Simulation summary

ZrAuAl₂ [P4/mmm]
functional: r2SCAN meta-GGA
lattice parameter along the a axis: 4.176 Å
c lattice constant: 3.985 Å
theoretical density: 8.174 g/cm3
mean nearest-neighbor separation: 2.886 Å

InAl2PAs2 [P3m1]
functional: r2SCAN meta-GGA
lattice parameter along the a axis: 4.060 Å
c lattice constant: 9.986 Å
theoretical density: 4.072 g/cm3
mean nearest-neighbor separation: 2.444 Å
minimum first-shell distance around In: 2.565 Å
longest In bond length in the first coordination shell: 2.632 Å

Ga₅Al₂SbAs₆ [R3m]
functional: DFT (PBEsol)
lattice parameter along the a axis: 4.053 Å
c lattice constant: 69.48 Å
theoretical density: 4.908 g/cm3
mean nearest-neighbor separation: 2.464 Å
minimum first-shell distance around Sb: 2.555 Å
longest Sb bond length in the first coordination shell: 2.635 Å

Sb₄Se₃ [R3̄m]
functional: rVV10
lattice parameter along the a axis: 4.226 Å
c lattice constant: 40.26 Å
theoretical density: 5.791 g/cm3
mean nearest-neighbor separation: 2.917 Å
minimum first-shell distance around Sb: 2.877 Å
longest Sb bond length in the first coordination shell: 3.065 Å